With GFN1-xTB (tight binding), we obtain for InGa₄AlN₆ (space group #156) a lowest q = 0 optical phonon frequency ν_opt (minus sign if imaginary) of 45.06 cm^-1.

With MACE-MPA-0 (machine-learned potential), we obtain for thallium indium disulfide-III (+2% equibiaxial strain in (112̄0), other strain components zero) a lowest q = 0 optical phonon frequency ν_opt (minus sign if imaginary) of -27.53 cm^-1.

With PBE, we obtain for NbRu2Al (space group Fm-3m) a lowest q = 0 optical phonon frequency ν_opt (minus sign if imaginary) of 194.4 cm^-1.

With PET-OMAD-S (machine-learned potential), we obtain for Hf₂Sn₂S₇Te (space group #8) a lowest q = 0 optical phonon frequency ν_opt (minus sign if imaginary) of 38.45 cm^-1.

Calculations on scandium tantalate (space group #115) with MACE-MPA-0 (machine-learned potential) yield a lowest q = 0 optical phonon frequency ν_opt (minus sign if imaginary) of -121.6 cm^-1.

Calculations on rock-salt SrTe (space group Fm-3m) (+1.6% biaxial strain in the (001) plane, other dimensions held) with LDA yield a lowest q = 0 optical phonon frequency ν_opt (minus sign if imaginary) of 111.8 cm^-1.

With GFN1-xTB (tight binding), we obtain for CuPt-type InGaP₂ (-3.6% equibiaxial strain in (101̄0), other strain components zero) a lowest q = 0 optical phonon frequency ν_opt (minus sign if imaginary) of 35.53 cm^-1.

Calculations on InAlP₂ (space group #115) (under biaxial strain of +0.8% in the (001) plane) with PET-MAD-S 1.6 (machine-learned potential) yield a lowest q = 0 optical phonon frequency ν_opt (minus sign if imaginary) of 105.5 cm^-1.

With PBEsol, we obtain for BiScAl₂O₆ (space group #14) a lowest q = 0 optical phonon frequency ν_opt (minus sign if imaginary) of -97.66 cm^-1.

Calculations on macedonite (lead titanate) with LDA yield a lowest q = 0 optical phonon frequency ν_opt (minus sign if imaginary) of 79.67 cm^-1.

Calculations on KLaTi₂O₆ (space group #225) with LDA+U yield a lowest q = 0 optical phonon frequency ν_opt (minus sign if imaginary) of -167.0 cm^-1.

Calculations on SrPbTiSnO6 (space group Pmm2) with LDA yield a lowest q = 0 optical phonon frequency ν_opt (minus sign if imaginary) of -70.09 cm^-1.

With MACE-MPA-0+D3(BJ) (machine-learned potential), we obtain for Pb2HfZrO6 (space group P4/mmm) a lowest q = 0 optical phonon frequency ν_opt (minus sign if imaginary) of -118.1 cm^-1.

With PBE, we obtain for alpha-Zr (space group P63/mmc) a lowest q = 0 optical phonon frequency ν_opt (minus sign if imaginary) of 76.41 cm^-1.

Calculations on monoclinic InSe (space group C2/m) (+1.5% uniaxial strain along [010]) with PET-OMAD-S+D3(BJ) (machine-learned potential) yield a lowest q = 0 optical phonon frequency ν_opt (minus sign if imaginary) of 41.79 cm^-1.

With PBE, we obtain for half-Heusler MgAuSn (space group #216) (at 1.5 GPa) a lowest q = 0 optical phonon frequency ν_opt (minus sign if imaginary) of 130.0 cm^-1.